r2SCAN meta-GGA predicts that Cu2Ag3Au4 (C2/m, monoclinic) has an E_f of -0.02 eV per atom.
r2SCAN meta-GGA gives YSc2Zn2 (P4/mbm, tetragonal) an E_f of -0.24 eV per atom.
r2SCAN meta-GGA gives BaZn2Ge2 (P4/nmm, tetragonal) an E_f of -0.44 eV per atom.
r2SCAN+U predicts that PbCrO(BO3) (Pnma, orthorhombic) has an E_f of -2.25 eV per atom.
r2SCAN meta-GGA predicts that Ca5Zn4Sn (P4/mmm) has an E_f of -0.33 eV per atom.
r2SCAN meta-GGA predicts that NiPd3 (I4/mmm, tetragonal) has an E_f of 0.01 eV per atom.
r2SCAN meta-GGA predicts that Ti5AlTe2 (I4/mcm, tetragonal) has an E_f of -0.55 eV per atom.
r2SCAN meta-GGA gives EuLuPd2 (P4/mmm) an E_f of -0.82 eV per atom.
r2SCAN+rVV10 predicts that Cs2TlLaO4 (I-4) has an E_f of -1.94 eV per atom.
r2SCAN meta-GGA gives Nb2Pd9Te (P4/mmm, tetragonal) an E_f of -0.35 eV per atom.
r2SCAN+U gives LiCdPuO5 (C2/c, monoclinic) an E_f of -2.01 eV per atom.
r2SCAN meta-GGA predicts that ordered Cs0.5Rb0.5PbF3 (Amm2, orthorhombic) has an E_f of -2.69 eV per atom.
r2SCAN meta-GGA gives Mg17InAl11 (Cm, monoclinic) an E_f of -0.02 eV per atom.
r2SCAN+rVV10 gives RbTl2(CO3)2 (P-1, triclinic) an E_f of -1.38 eV per atom.
r2SCAN meta-GGA gives FrLiZnS2 (I-4m2, tetragonal) an E_f of -1.30 eV per atom.
r2SCAN+rVV10 gives NaEu4S5 (I4/m) an E_f of -2.31 eV per atom.
r2SCAN+rVV10 gives Rb2Zn3Se4 (Ibam, orthorhombic) an E_f of -1.07 eV per atom.
r2SCAN meta-GGA gives LaAuGe3 (Cmcm) an E_f of -0.47 eV per atom.
r2SCAN+U predicts that CoRuIr2O8 (Cmmm, orthorhombic) has an E_f of -1.14 eV per atom.
r2SCAN+rVV10 predicts that Ba3Te2Br (C2/m, monoclinic) has an E_f of -2.05 eV per atom.
r2SCAN meta-GGA gives Ca8Zn2Ga (Cm, monoclinic) an E_f of -0.12 eV per atom.
r2SCAN meta-GGA predicts that CaGaSiH (P3m1) has an E_f of -0.46 eV per atom.
r2SCAN+rVV10 predicts that Rb3CeNd2Se6 (C2/m, monoclinic) has an E_f of -2.02 eV per atom.
r2SCAN meta-GGA predicts that CaSc5Ag6 (Immm, orthorhombic) has an E_f of -0.25 eV per atom.
r2SCAN meta-GGA gives TiVCrMn (P4mm) an E_f of -0.06 eV per atom.
r2SCAN meta-GGA predicts that BaMgIrIn2 (P4/mmm, tetragonal) has an E_f of -0.46 eV per atom.
r2SCAN+rVV10 predicts that Tl3Mn2HfTe6 (C2/m, monoclinic) has an E_f of -0.56 eV per atom.
r2SCAN+rVV10 predicts that Ca6PtAs2 (P-62m, hexagonal) has an E_f of -1.00 eV per atom.
r2SCAN+U predicts that Ba2CuWO6 (C2, monoclinic) has an E_f of -2.47 eV per atom.
r2SCAN+rVV10 predicts that AlSbO3 (P2_12_12_1, orthorhombic) has an E_f of -2.30 eV per atom.
r2SCAN meta-GGA gives CuMg14AlO16 (Pmmm, orthorhombic) an E_f of -2.83 eV per atom.
r2SCAN meta-GGA gives Ca3Ag5 (P-62m, hexagonal) an E_f of -0.26 eV per atom.